First-principles data

According to r2SCAN shifted to the HSE06 gap, Np3PN6 (Cmc21) has a calculated onset above band gap of 0.16 eV, an onset of direct absorption at 10 per μm of 1.53 eV, a direct absorption at 589 nm of 39 per μm and an efficiency of an ideal solar cell 0.5 μm thick by direct absorption of 27.7 %.
According to r2SCAN+rVV10 shifted to the HSE06 gap, monoclinic Ga2Fr2As2Se (C2/m) has a calculated onset above band gap of 0.49 eV, an onset of direct absorption at 10 per μm of 2.28 eV, a direct absorption at 589 nm of 4.2 per μm and an efficiency of an ideal solar cell 0.5 μm thick by direct absorption of 20.2 %.
At the r2SCAN shifted to the HSE06 gap level, monoclinic VScLa2S6 (P2_1/c) shows a calculated onset above band gap of 0.05 eV, an onset of direct absorption at 10 per μm of 1.93 eV, a direct absorption at 589 nm of 11 per μm and an efficiency of an ideal solar cell 0.5 μm thick by direct absorption of 27.6 %.
According to r2SCAN+rVV10 shifted to the HSE06 gap, monoclinic Nd2Br3 (C2/m) (remark: 4f levels left out) has a calculated onset above band gap of 0.19 eV, an onset of direct absorption at 10 per μm of 1.34 eV, a direct absorption at 589 nm of 29 per μm and an efficiency of an ideal solar cell 0.5 μm thick by direct absorption of 24.6 %.
According to r2SCAN shifted to the HSE06 gap, orthorhombic Cu3LiO2 (Ibam) has a calculated onset above band gap of 0.32 eV, an onset of direct absorption at 10 per μm of 2.83 eV, a direct absorption at 589 nm of 0.62 per μm and an efficiency of an ideal solar cell 0.5 μm thick by direct absorption of 16.1 %.
According to r2SCAN shifted to the HSE06 gap, tetragonal ZrSrN2 (I4_1/amd) has a calculated onset above band gap of 0.02 eV, an onset of direct absorption at 10 per μm of 2.23 eV, a direct absorption at 589 nm of 8.7 per μm and an efficiency of an ideal solar cell 0.5 μm thick by direct absorption of 24.1 %.
According to r2SCAN shifted to the HSE06 gap, Cu2VO5 (Pnnm) has a calculated onset above band gap of 0.05 eV, an onset of direct absorption at 10 per μm of 1.65 eV, a direct absorption at 589 nm of 52 per μm and an efficiency of an ideal solar cell 0.5 μm thick by direct absorption of 29.0 %.
According to r2SCAN shifted to the HSE06 gap, La2CF2 (P-3m1) has a calculated onset above band gap of 0.06 eV, an onset of direct absorption at 10 per μm of 1.91 eV, a direct absorption at 589 nm of 15 per μm and an efficiency of an ideal solar cell 0.5 μm thick by direct absorption of 29.5 %.
At the r2SCAN+U+rVV10 shifted to the HSE06 gap level, MoF5 (C2/m) shows a calculated onset above band gap of 1.46 eV, an onset of direct absorption at 10 per μm of 4.02 eV, a direct absorption at 589 nm of 0.00 per μm and an efficiency of an ideal solar cell 0.5 μm thick by direct absorption of 2.5 %.
At the r2SCAN shifted to the HSE06 gap level, Li2USnSe4 (P2/m) shows a calculated onset above band gap of 0.43 eV, an onset of direct absorption at 10 per μm of 2.16 eV, a direct absorption at 589 nm of 9.0 per μm and an efficiency of an ideal solar cell 0.5 μm thick by direct absorption of 21.0 %.
At the r2SCAN+rVV10 shifted to the HSE06 gap level, GePSe (Pnna) shows a calculated onset above band gap of 0.28 eV, an onset of direct absorption at 10 per μm of 2.87 eV, a direct absorption at 589 nm of 0.00 per μm and an efficiency of an ideal solar cell 0.5 μm thick by direct absorption of 11.2 %.
At the r2SCAN shifted to the HSE06 gap level, Sr2Zn2As3 (C2/m) shows a calculated onset above band gap of 0.56 eV, an onset of direct absorption at 10 per μm of 1.78 eV, a direct absorption at 589 nm of 12 per μm and an efficiency of an ideal solar cell 0.5 μm thick by direct absorption of 15.9 %.